DFT results

Formula, Symmetry, Functional, ρ_calc [g/cm3], E_hull (compound itself excluded from the hull) [meV/atom]
SrCoAs2O7, P21/c, r²SCAN+U, 4.46, -4